Q: What does r2SCAN+rVV10 give for SnBi₃As₆ (R3m)?
A: The volumetric mass density is 7.64 g/cm3, the E_hull (compound itself excluded from the hull) is 51 meV atom⁻¹, the energy of cohesion is 2.95 eV per atom and the Fermi-level density of states is 0.24 per eV per atom.

Q: What does r²SCAN give for GdAl(BO₃)₂ (Ibam)?
A: The ΔHf is -3.09 eV per atom.

Q: What does r²SCAN give for CoNiCu2 (P-6m2)?
A: The ΔHf is 0.09 eV per atom.

Task: estimate the r²SCAN result for La4Ga6O15 (Ima2).
Answer: elastic shear modulus 51 GPa and Young's modulus 135 GPa

Q: What does HSE06 give for LiAg₂PO₄ (Pmn2₁)?
A: The cell volume per atom is 12.7 Å³/atom.

Q: What does r2SCAN+U give for CaTiO₃ (R-3)?
A: The elastic shear modulus is 67 GPa and the Young's modulus is 174 GPa.
In the lab, CaTiO3 (perovskite, Pnma) shows a shear modulus of 104 GPa (isotropic aggregate).

Q: What does r²SCAN give for ZnSc₈Hf₆N₁₅ (R-3m)?
A: The cell volume per atom is 11.7 Å³/atom.

Q: What does r2SCAN+rVV10 give for LiW₂O₄I₂Br₃ (P-1)?
A: The ΔHf is -1.47 eV per atom.

Task: estimate the r²SCAN result for Nb₅ReNi₂B₆ (Amm2).
Answer: cell volume per atom 10.9 Å³/atom

Task: estimate the r2SCAN+U result for alpha1-Cr₂P₂O₇.
Answer: maximum local magnetic moment 3.15 μ_B, magnetic polarization J 0.00 T and energetic preference for ferromagnetism over the lowest-lying alternative ordering -7 meV per magnetic atom

Q: What does HSE06 give for Sr₂CeO₄ (Pnma)?
A: The calculated bandgap energy is 3.48 eV.

Task: estimate the r²SCAN result for SrMgZn₂O₄ (Cm).
Answer: calculated bandgap energy 2.19 eV

Q: What does r²SCAN give for SrScGe (P4/nmm)?
A: The elastic shear modulus is 33 GPa and the Young's modulus is 79 GPa.

Q: What does HSE06 give for PbBi₂MgTi₂O₉ (Cm)?
A: The cell volume per atom is 13.6 Å³/atom.

Q: What does r²SCAN give for the (100) surface of Pd₃PtZn₄ (I4/mmm)?
A: The workfunction is 4.57 eV.

Task: estimate the r2SCAN+D4 result for the (11-20) surface of Hg₇Ge₅F₁₈ (P321) (remark: perhaps lowered by a distortion).
Answer: surface energy γ 0.21 J m⁻²